DFT results

Ca2Co12P7 (P-6, #174) was studied in r2SCAN+DMFT at 600 K with a fixed double counting, paramagnetic, with an assumed rate for phonons (remark: sensitive to the assumed scattering), where its Seebeck coefficient at 600 K by DMFT equals -38.5 μV/K.

Measurements on Fe2GeO4 (Fd-3m) find a density of 5.55 g/cm³ (spinel). Fe2GeO4 (Fd-3m) was studied in r2SCAN meta-GGA, where its density equals 5.60 g/cm³, its energy above competing phases equals 64 meV/atom and its cohesive energy equals 5.06 eV/atom.